Calculated properties

LAK run on NbMnSi (#189) (remark: doubtful: it includes the strain energy of another functional's geometry) finished: formation energy = -0.4 eV/atom
DFT-PBEsol run on ordered LaAg2Mg0.5Cd0.5 (#123) finished: formation energy = -0.3 eV/atom
revPBE run on Rh2AuAg (#10) finished: formation energy = 0.2 eV/atom
PBE+D3(BJ) run on CdGeO2I2 (#25) finished: formation energy = -0.9 eV/atom
PET-OMat-S (machine-learned potential) run on Mo6TlSe8 (#148) finished: formation energy = -0.5 eV/atom
PET-OMat-S (machine-learned potential) run on Zr6C5N (#12) finished: formation energy = -1.1 eV/atom
WC run on NaBiRu2O6 (#35) (remark: doubtful: it includes the strain energy of another functional's geometry) finished: formation energy = -1.2 eV/atom
DFT-PBE run on ordered Mg0.75Zn0.25O (#166) finished: formation energy = -2.3 eV/atom
DFT-PBEsol run on SnO2, sheet finished: formation energy = -1.6 eV/atom
PET-OMat-S (machine-learned potential) run on TaSiC2 (P-4m2) finished: formation energy = 0.2 eV/atom
DFT (LDA) run on YScAs2 (P4/mmm) finished: formation energy = -1.5 eV/atom
rev-vdW-DF2 run on CrCo3Tl2Se4 (#115) (remark: doubtful) finished: formation energy = -0.2 eV/atom